Calculated properties

r2SCAN+rVV10 predicts that Ba2AuBi2 in No. 12 has an electrons per atom (filled shells, Bi 6p) of 4.4 and a band centre from the Fermi level (filled shells, Bi 6p) of -2.10 eV. DFT-r2SCAN predicts that SrZn2As2 in No. 62 has an electrons per atom (filled shells, Zn 3d) of 10, a band centre from the valence band top (filled shells, Zn 3d) of -7.56 eV, an electrons per atom (filled shells, As 4s) of 1.8, a band centre from the valence band top (filled shells, As 4s) of -11.05 eV, an electrons per atom (filled shells, As 4p) of 4.8 and a band centre from the valence band top (filled shells, As 4p) of -2.80 eV. DFT-r2SCAN predicts that GaAl3N4 in Pmn21 has an electrons per atom (filled shells, N 2p) of 4.5 and a band centre from the valence band top (filled shells, N 2p) of -2.37 eV. DFT-r2SCAN predicts that PrOF in No. 166 has an electrons per atom (filled shells, Pr 5d) of 1.1, a band centre from the valence band top (filled shells, Pr 5d) of -2.27 eV, an electrons per atom (filled shells, O 2p) of 4.9, a band centre from the valence band top (filled shells, O 2p) of -1.03 eV, an electrons per atom (filled shells, F 2p) of 5.6 and a band centre from the valence band top (filled shells, F 2p) of -3.81 eV. DFT-r2SCAN predicts that ScCoIrSi2 in No. 119 has an electrons per atom (filled shells, Sc 3d) of 1.9, a band centre from the Fermi level (filled shells, Sc 3d) of -2.40 eV, an electrons per atom (filled shells, Co 3d) of 8.0, a band centre from the Fermi level (filled shells, Co 3d) of -1.94 eV, an electrons per atom (filled shells, Ir 5d) of 8.1 and a band centre from the Fermi level (filled shells, Ir 5d) of -4.03 eV. DFT-r2SCAN gives Zr13Fe2 in No. 2 an electrons per atom (filled shells, Zr 4d) of 3.1, a band centre from the Fermi level (filled shells, Zr 4d) of -1.52 eV, an electrons per atom (filled shells, Fe 3d) of 6.9 and a band centre from the Fermi level (filled shells, Fe 3d) of -1.91 eV. r2SCAN+U predicts that ZnV3O(PO4)3 in No. 11 has an electrons per atom (filled shells, Zn 3d) of 10, a band centre from the valence band top (filled shells, Zn 3d) of -6.84 eV, an electrons per atom (filled shells, V 3d) of 3.1, a band centre from the valence band top (filled shells, V 3d) of -2.64 eV, an electrons per atom (filled shells, P 3p) of 1.0 and a band centre from the valence band top (filled shells, P 3p) of -7.37 eV. DFT-r2SCAN predicts that ThPd6Hg in No. 123 has an electrons per atom (filled shells, Th 6d) of 2.7, a band centre from the Fermi level (filled shells, Th 6d) of -3.09 eV, an electrons per atom (filled shells, Th 5f) of 0.7, a band centre from the Fermi level (filled shells, Th 5f) of -2.45 eV, an electrons per atom (filled shells, Pd 4d) of 9.3 and a band centre from the Fermi level (filled shells, Pd 4d) of -2.46 eV. DFT-r2SCAN gives Sc3Pt4Al4 in No. 71 an electrons per atom (filled shells, Sc 3d) of 1.7, a band centre from the Fermi level (filled shells, Sc 3d) of -2.32 eV, an electrons per atom (filled shells, Pt 5d) of 9.1, a band centre from the Fermi level (filled shells, Pt 5d) of -3.96 eV, an electrons per atom (filled shells, Al 3p) of 2.3 and a band centre from the Fermi level (filled shells, Al 3p) of -3.60 eV. DFT-r2SCAN predicts that La2MnNi3P4 in P-4m2 has an electrons per atom (filled shells, La 5d) of 2.3, an electrons per atom (filled shells, La 4f) of 0.2, a band centre from the Fermi level (filled shells, La 4f) of -2.28 eV, an electrons per atom (filled shells, Mn 3d) of 5.7, a band centre from the Fermi level (filled shells, Mn 3d) of -3.04 eV and an electrons per atom (filled shells, Ni 3d) of 8.9. DFT-r2SCAN gives NaEuVO4 in No. 63 an electrons per atom (filled shells, Eu 5d) of 0.9, a band centre from the Fermi level (filled shells, Eu 5d) of -5.91 eV, an electrons per atom (filled shells, Eu 4f) of 6.8, a band centre from the Fermi level (filled shells, Eu 4f) of -0.21 eV, an electrons per atom (filled shells, V 3d) of 3.0 and a band centre from the Fermi level (filled shells, V 3d) of -6.32 eV. DFT-r2SCAN predicts that TiNbSn2Sb2 in P4mm has an electrons per atom (filled shells, Sn 5p) of 2.7, an electrons per atom (filled shells, Sb 5s) of 1.6, a band centre from the Fermi level (filled shells, Sb 5s) of -9.32 eV, an electrons per atom (filled shells, Sb 5p) of 3.4 and a band centre from the Fermi level (filled shells, Sb 5p) of -2.90 eV. DFT-r2SCAN gives Sr2Zn4InSi3 in No. 115 an electrons per atom (filled shells, Zn 3d) of 10, a band centre from the Fermi level (filled shells, Zn 3d) of -7.77 eV, an electrons per atom (filled shells, In 5s) of 1.4, a band centre from the Fermi level (filled shells, In 5s) of -5.76 eV, an electrons per atom (filled shells, In 5p) of 2.8 and a band centre from the Fermi level (filled shells, In 5p) of -3.27 eV. DFT-r2SCAN gives SrCa2(TeO3)3 in P21 an electrons per atom (filled shells, Te 5s) of 1.3, a band centre from the valence band top (filled shells, Te 5s) of -7.88 eV, an electrons per atom (filled shells, Te 5p) of 2.0, a band centre from the valence band top (filled shells, Te 5p) of -3.74 eV, an electrons per atom (filled shells, O 2p) of 5.1 and a band centre from the valence band top (filled shells, O 2p) of -1.96 eV. DFT-r2SCAN gives KCuTiTeSeS in No. 11 an electrons per atom (filled shells, S 3p) of 4.8 and a band centre from the valence band top (filled shells, S 3p) of -3.68 eV. r2SCAN+rVV10 gives MnSnTe2 in No. 166 an electrons per atom (filled shells, Mn 3d) of 5.4, a band centre from the Fermi level (filled shells, Mn 3d) of -4.29 eV, an electrons per atom (filled shells, Sn 5s) of 1.9, a band centre from the Fermi level (filled shells, Sn 5s) of -6.80 eV, an electrons per atom (filled shells, Sn 5p) of 1.9 and an electrons per atom (filled shells, Te 5s) of 1.8.